DFT results

Sc₄FeGa₃ (1 1 0) surface (space group No. 123), 4.5 Å thick film; r2SCAN; DOS within ~0.2 eV of E_F 0.674 states/eV per atom